Computed values

We ran GGA-PBE on the (010) surface plane of LaYO$_{3}$ (lanthanum yttrium oxide) (P2$_{1}$/m) (t$_{film}$ = 3.8 Å) and found that its mean distance to the nearest neighbour is 2.189 Å, its distance between the film's outermost nuclei is 2.488 Å and its shortest distance between two atoms is 2.117 Å.
We ran GGA-PBE on the (111) surface plane of Ti$_{3}$Sn intermetallic (Pm$\bar{3}$m) (t$_{film}$ = 7.2 Å) and found that its mean distance to the nearest neighbour is 2.856 Å, its distance between the film's outermost nuclei is 5.311 Å and its shortest distance between two atoms is 2.831 Å.
When the (010) surface of HfSiO4 (Cmmm) (13.1 Å film) is calculated with GGA-PBE, the mean distance to the nearest neighbour is 1.857 Å, the distance between the film's outermost nuclei is 12.43 Å and the shortest distance between two atoms is 1.749 Å.
We ran GGA-PBEsol on the (100) surface plane of orthorhombic palladium monosilicide (t$_{film}$ = 8.3 Å) and found that its mean distance to the nearest neighbour is 2.403 Å, its distance between the film's outermost nuclei is 7.270 Å and its shortest distance between two atoms is 2.363 Å.
We ran r²SCAN on the (110) surface of zinc-blende HgSe (F-43m) (8.7 Å film) and found that its mean distance to the nearest neighbour is 2.600 Å, its distance between the film's outermost nuclei is 7.018 Å and its shortest distance between two atoms is 2.598 Å.
We ran GGA-PBE on the (11$\bar{2}$0) surface plane of hexagonal close-packed titanium (t$_{film}$ = 10.3 Å) and found that its mean distance to the nearest neighbour is 2.772 Å, its distance between the film's outermost nuclei is 8.566 Å and its shortest distance between two atoms is 2.725 Å.
When the (010) surface plane of Cs$_{2}$KRbS$_{6}$ (cesium potassium rubidium sulfide) (Cm) (t$_{film}$ = 15.3 Å) is calculated with GGA-PBEsol, the mean distance to the nearest neighbour is 2.548 Å, the distance between the film's outermost nuclei is 14.59 Å and the shortest distance between two atoms is 2.057 Å.
When the (0001) surface plane of Ag (silver) (R$\bar{3}$m) (t$_{film}$ = 21.8 Å) is calculated with GGA-PBE, the mean distance to the nearest neighbour is 2.913 Å, the distance between the film's outermost nuclei is 19.20 Å and the shortest distance between two atoms is 2.913 Å.
We ran GGA-PBE on the (010) surface of PtAuSn8 (C222) (11.8 Å film) and found that its mean distance to the nearest neighbour is 2.816 Å, its distance between the film's outermost nuclei is 8.701 Å and its shortest distance between two atoms is 2.770 Å.
When a film, in (100) orientation, of InBi (indium bismuthide) (approximately 12 Å thick, with P on the outermost Bi sites) is calculated with GGA-PBEsol, the mean distance to the nearest neighbour is 2.804 Å, the height between the outermost atoms is 9.251 Å and the distance from a replaced site to the nearest atom of the rest of the film is 2.605 Å.
When the (110) surface of MnCo2Pd (P4mm) (7.8 Å film) is calculated with GGA-PBE, the mean distance to the nearest neighbour is 2.449 Å, the distance between the film's outermost nuclei is 6.195 Å and the shortest distance between two atoms is 2.285 Å.
We ran GGA-PBEsol on the (110) surface plane of NbP (niobium phosphide) (I4$_{1}$md) (t$_{film}$ = 4.7 Å) and found that its mean distance to the nearest neighbour is 2.482 Å, its distance between the film's outermost nuclei is 3.767 Å and its shortest distance between two atoms is 2.451 Å.
When a film, in (0001) orientation, of ThCd$_{3}$ intermetallic (approximately 10 Å thick, with Hg on the outermost Cd sites) is calculated with GGA-PBEsol, the mean distance to the nearest neighbour is 3.020 Å, the height between the outermost atoms is 7.403 Å and the distance from a replaced site to the nearest atom of the rest of the film is 3.100 Å.
When the (010) surface plane of Nb$_{2}$CN (C2/m) (t$_{film}$ = 6.3 Å) is calculated with GGA-PBE, the mean distance to the nearest neighbour is 2.087 Å, the distance between the film's outermost nuclei is 4.867 Å and the shortest distance between two atoms is 2.039 Å.
When the (100) surface plane of Co$_{2}$NiSi$_{6}$ (cobalt nickel silicide) (Immm) (t$_{film}$ = 7.6 Å) is calculated with GGA-PBE, the mean distance to the nearest neighbour is 2.320 Å, the distance between the film's outermost nuclei is 5.859 Å and the shortest distance between two atoms is 2.289 Å.
When an atomically thin sheet of BAs (boron arsenide) (P6$_{3}$/mmc) (3 layers thick) is calculated with rev-vdW-DF2, the mean distance to the nearest neighbour is 1.956 Å, the height between the outermost atoms is 7.321 Å and the mean spacing of the layers is 3.657 Å.